According to scalar-relativistic CCSD(T), an isolated pair of neutral Ca and Se atoms (lowest electronic state found, head-on collision, by centre-of-mass energy) (remark: not checked against measurements) has a r_min at 1 eV of 1.905 Å, a r_min at 3 eV of 1.815 Å, a r_min at 10 eV of 1.619 Å, a r_min at 100 eV of 1.047 Å, a r_min at 300 eV of 0.781 Å and a r_min at 1000 eV of 0.535 Å.

At the scalar-relativistic ωB97M-V level, an isolated neutral Ta–Ta atom pair (head-on impact, CM-frame energies, lowest electronic state obtained) (remark: not checked against measurements; lacks spin-orbit coupling, which matters here) shows a r_min at 1 eV of 1.805 Å, a r_min at 3 eV of 1.731 Å, a r_min at 10 eV of 1.593 Å, a r_min at 30 eV of 1.410 Å and a r_min at 100 eV of 1.183 Å.

At the scalar-relativistic r2SCAN level, an isolated pair of neutral V and Rh atoms (lowest electronic state found, head-on collision, by centre-of-mass energy) (remark: not checked against measurements; r2SCAN's free V atom has a configuration that isn't the lowest in CCSD(T)) shows a r_min at 1 eV of 1.545 Å, a r_min at 3 eV of 1.494 Å, a r_min at 10 eV of 1.381 Å, a r_min at 30 eV of 1.222 Å and a r_min at 100 eV of 1.005 Å.

According to scalar-relativistic ωB97M-V, an isolated pair of neutral Ga and Re atoms (lowest electronic state found, head-on collision, by centre-of-mass energy) (remark: not checked against measurements; lacks spin-orbit coupling, which matters here) has a r_min at 1 eV of 1.985 Å, a r_min at 3 eV of 1.845 Å, a r_min at 10 eV of 1.631 Å, a r_min at 30 eV of 1.397 Å and a r_min at 100 eV of 1.119 Å.

At the scalar-relativistic CCSD(T) level, an isolated neutral He–V atom pair (head-on impact, CM-frame energies, lowest electronic state obtained) (remark: not checked against measurements) shows a r_min at 1 eV of 1.619 Å, a r_min at 3 eV of 1.319 Å, a r_min at 10 eV of 1.054 Å, a r_min at 30 eV of 0.807 Å, a r_min at 100 eV of 0.545 Å and a r_min at 300 eV of 0.3662 Å.

At the scalar-relativistic ωB97M-V level, an isolated neutral Xe–Hf atom pair (head-on impact, CM-frame energies, lowest electronic state obtained) (remark: not checked against measurements; lacks spin-orbit coupling, which matters here) shows a r_min at 1 eV of 2.605 Å, a r_min at 3 eV of 2.290 Å, a r_min at 10 eV of 1.947 Å, a r_min at 30 eV of 1.628 Å and a r_min at 100 eV of 1.292 Å.

At the scalar-relativistic LDA level, an isolated neutral Co–Hg atom pair (head-on impact, CM-frame energies, lowest electronic state obtained) (remark: not checked against measurements) shows a r_min at 1000 eV of 0.657 Å and a r_min at 3000 eV of 0.4806 Å.

At the scalar-relativistic LDA level, an isolated neutral Ag–La atom pair (head-on impact, CM-frame energies, lowest electronic state obtained) (remark: not checked against measurements) shows a r_min at 1 eV of 2.007 Å, a r_min at 3 eV of 1.901 Å, a r_min at 10 eV of 1.703 Å, a r_min at 30 eV of 1.475 Å, a r_min at 100 eV of 1.208 Å and a r_min at 300 eV of 0.976 Å.